First-principles data

CoO<sub>6</sub>Sr<sub>2</sub>Ta in C2/m / r2SCAN+U / m<sub>e</sub>* 0.71 m_0